crystal  system  method  result
transition state of the gas-phase ligand exchange Pt(CH3)3Cp + AlCl3 → Pt(CH3)2CpCl + Al(CH3)Cl2  on the S = 0 spin surface  ωB97X-D3(BJ)  magnitude of ν_imag 140 cm^-1; net charge of the first reactant fragment from Hirshfeld population analysis 0.47 e
activated complex through which GeCl4 and BBr3 exchange ligands in the gas phase to form GeBrCl3 and BBr2Cl  on the S = 0 spin surface  ωB97X-D3(BJ)  magnitude of ν_imag 72 cm^-1; net charge of the first reactant fragment from Hirshfeld population analysis 0.12 e
the transition state of the gas-phase ligand exchange SiH2I2 + SiH2I2 → SiHI3 + SiH3I  singlet path  ωB97X-D3(BJ)  magnitude of ν_imag 133 cm^-1; Si···Si separation in the additional bonding interaction between the two reactants 2.92 Å; MBO of the additional inter-reactant Si–Si bond 0.20; net charge of the first reactant fragment from Hirshfeld population analysis 0.08 e
the transition state of the gas-phase addition MoOCl4 + SiH3N(CH3)2 → Mo(N(CH3)2)(SiH3O)Cl4  singlet path  ωB97X-D3(BJ)  magnitude of ν_imag 182 cm^-1; net charge of the first reactant fragment from Hirshfeld population analysis -0.09 e
activated complex through which ReF6 and AlCl3 exchange ligands in the gas phase to form ReClF5 and AlCl2F  spin doublet, elementary step 2 of 2  ωB97X-D3(BJ)  magnitude of ν_imag 76 cm^-1; net charge of the first reactant fragment from Hirshfeld population analysis -0.05 e; fragment spin population of reactant 1 0.97
transition state for conversion of Ti(CH3O)I3 and CH3OH into Ti(CH3O)2I2 and HI by homogeneous vapor-phase protonolysis  on the S = 0 spin surface  ωB97X-D3(BJ)  magnitude of ν_imag 578 cm^-1; net charge of the first reactant fragment from Hirshfeld population analysis -0.12 e
the transition state of the gas-phase protolysis ScCp3 + N2H4 → Sc(NH2NH)Cp2 + CpH  singlet path, step 1 of 2  ωB97X-D3(BJ)  magnitude of ν_imag 59 cm^-1; net charge of the first reactant fragment from Hirshfeld population analysis -0.30 e
transition state for conversion of SnCl2 and CH3SH into Sn(CH3S)Cl and HCl by homogeneous vapor-phase protonolysis  on the S = 0 spin surface  ωB97X-D3(BJ)  magnitude of ν_imag 201 cm^-1; net charge of the first reactant fragment from Hirshfeld population analysis 0.01 e